r2SCAN+rVV10 run on BaAl2S4 in Cccm finished: rms displacement u_rms of Ba along [100] at T = 298 K = 0.134 Å, root mean square displacement (RMSD) of Ba along the crystallographic b axis at 298 K = 0.101 Å, √⟨u_c²⟩ of Ba at 298 K = 0.102 Å, rms displacement u_rms of Al along [100] at T = 298 K = 0.082 Å, root mean square displacement (RMSD) of Al along the crystallographic b axis at 298 K = 0.108 Å, √⟨u_c²⟩ of Al at 298 K = 0.111 Å